| Crystal | Symmetry | Case | Theory | Remark | Calculated band gap E$_g$ [eV] |
|---|---|---|---|---|---|
| Ca$_2$CuFeO$_3$S | - | film with its surfaces parallel to the (100) planes, with a thickness of about 8 Å | HSE06 | doubtful | 1.00 |
| BaCaCdPAs | Cmc21 | (010) surface, 8.6 Å film | HSE06 | - | 1.07 |
| CdHg$_3$Te$_4$ (11$\bar{2}$0) | #160 | slab thickness = 6.9 Å | HSE06 | - | 1.55 |
| AgZn2GaS4 | I-42m | (100) surface, 13.7 Å film | PBEsol | - | 1.31 |
| SrCa$_5$Zn$_4$ | #123 | - | PBEsol | - | 0.00 |
| NbSn$_2$S$_6$ | #162 | - | r2SCAN | - | 0.00 |
| Cd$_2$OS (0 1 0) | #8 | slab thickness = 3.9 Å | HISS | - | 3.53 |
| Ni$_2$Al$_2$Se$_5$ | #164 | - | HSE06 | not the ground state; doubtful | 0.00 |
| HfCu$_2$ (10$\bar{1}$1) | #191 | slab thickness = 15.6 Å | HSEsol | - | 0.00 |
| orthorhombic perovskite YGaO$_3$ (1 0 0) | - | slab thickness = 5.5 Å | HISS | - | 4.97 |
| LaPdCuSn$_2$ (1 0 0) | #129 | slab thickness = 6.7 Å | HISS | - | 0.00 |
| MgCdCuZn3O6 | P3 | - | MVS | - | 0.00 |